Calculated properties

hybrid DFT (HSE06) gives Hf2VIn [P4/mmm, No. 123] (remark: doubtful: it includes the strain energy of another functional's geometry) a formation energy of -0.13 eV per atom.

DFT-PBEsol predicts that ZrVGe [I4/mmm] has a formation energy of -0.73 eV per atom.